Simulation summary

PBEsol gives the (0001) surface plane of geikielite (MgTiO3) (9.2 Å thick film) an ionization potential of 5.98 eV.
HSE06 predicts that the (010) surface of Sb2SeTe2 (Pm) (14.7 Å film) has an ionization potential of 5.20 eV.
PBEsol gives the (001) surface of monoclinic HfO2 (P21/c) (10.3 Å film) an ionization potential of 7.12 eV.
r2SCAN predicts that the (100) surface of Li3SbO4 (I4/mmm) (6.2 Å film) has an ionization potential of 5.90 eV.
HSE06@PBE predicts that a (11-20)-oriented ordered CdSe0.5Te0.5 surface (R3m, no. 160) (8.9 Å thick film) has an ionization potential of 5.92 eV.
PBEsol predicts that a (100)-oriented Pb5S2Se2Te surface (I4mm, no. 107) (6.5 Å thick film) has an ionization potential of 4.45 eV.
PBE0@PBE gives a film with its surfaces parallel to the (0001) planes of SiO2 (thickness: approx. 9 Å) an ionization potential of 10.18 eV.
r2SCAN gives the (111) surface plane of diamond (C) (8.2 Å slab, dangling bonds saturated with H) an ionization potential of 3.74 eV.
PBEsol gives a (010)-oriented Bi2Sb2Se3Te3 surface (C2/m, no. 12) (4.2 Å thick film) an ionization potential of 4.79 eV.
optB88-vdW gives a (110)-oriented monoclinic In2Ge2O7 surface (5.3 Å thick film) an ionization potential of 7.74 eV.
WC predicts that the (010) surface of SnPbSTe (Cm) (6.6 Å film) has an ionization potential of 4.52 eV.
HSE03 gives a two-dimensional crystal of InTe an ionization potential of 5.73 eV.
PBEsol gives a (110)-oriented B2 KCl surface (15.9 Å thick film) an ionization potential of 5.56 eV. In the lab, KCl (Fm-3m) shows an ionisation energy of 8.72 eV (photoelectric threshold).
PBE predicts that a (111)-oriented alpha-Li2O surface (13.4 Å thick film) has an ionization potential of 3.94 eV.
r2SCAN+rVV10 gives a two-dimensional crystal of Ta2Se5 (Pmmn, no. 59) (1-layer slab) an ionization potential of 6.42 eV.
HSE06@PBE predicts that a two-dimensional crystal of Bi4SSeTe4 (C2/m, no. 12) (2L) has an ionization potential of 5.22 eV.